DFT results

SrMnO₂ (P6₃mc, #186); r2SCAN+U; volume 15.7 Å³ per atom
MnScAlO₄ (R3m, #160); r2SCAN+U; volume 11.2 Å³ per atom
Rb₇V₂I₅Br₆ (C2/m, #12); r2SCAN+U; volume 41.7 Å³ per atom
Pr₂PdTiO₆ (P2₁/c, #14); r2SCAN; volume 12.9 Å³ per atom
Ba₂BiF (Pnma, #62); r2SCAN; volume 35.5 Å³ per atom
Cs₂NiO₂ (I4/mmm, #139); PBE; volume 27.5 Å³ per atom
Sc₃TiFe₂Si₄ (Cm, #8); r2SCAN; volume 15.8 Å³ per atom
MgRhIrH₆ (I4mm, #107); PBEsol; volume 8.6 Å³ per atom